PBE+D3(BJ) gives Nb substituting for Sn (next to 6 Se) in Sn2SSe3 in P-3m1 (25% Nb) (remark: doubtful: the moment doesn't fit the electron count, so bands are partly filled on this k-mesh) a net spin moment of the cell of 0.656 μB and a largest spin moment on one atom of 0.485 μB.
r²SCAN predicts that the point defect Br_S in MoWSTe3 in P3m1, trigonal (+2.4% biaxial strain in the (0001) plane (indexed on the ordered cell), 1 in 4) (remark: doubtful) has a net spin moment of the cell of 1 μB.
GGA-PBE gives the point defect V_Ga^0 (site 2 of 3) in ordered Ga1.5Al0.5O3 in Cm, monoclinic (40-atom supercell) a net spin moment of the cell of 3 μB and a largest spin moment on one atom of 0.647 μB.
GGA-PBE predicts that Na substituting for Sr in SrZrO3 in Pnma (25% Na) has a net spin moment of the cell of 0.999 μB and a largest spin moment on one atom of 0.115 μB.
DFT-LDA predicts that the point defect V_Al^0 in AlInO3 in P63/mmc, hexagonal (30-atom supercell) has a net spin moment of the cell of 3 μB and a largest spin moment on one atom of 0.499 μB.
HSE predicts that the point defect Sb_Te (next to 3 Sc) in Sc2Ge2Te5 in P-3m1, trigonal (substituted fraction x = 1/20) (remark: doubtful) has a net spin moment of the cell of 0.500 μB and a largest spin moment on one atom of 0.123 μB.
GGA-PBEsol gives the point defect V_Zr^0 in monoclinic ZrO2 in P21/c, monoclinic (24-atom supercell) a net spin moment of the cell of 4 μB and a largest spin moment on one atom of 0.634 μB.
r²SCAN predicts that the point defect Zr_In in ordered Sc0.5In0.5N in R-3m, rhombohedral (biaxially strained by +1.6% in the (0001) plane ({111} in cubic notation), substituted fraction 1/7) (remark: doubtful) has a net spin moment of the cell of 0.001 μB and a largest spin moment on one atom of 0.000 μB.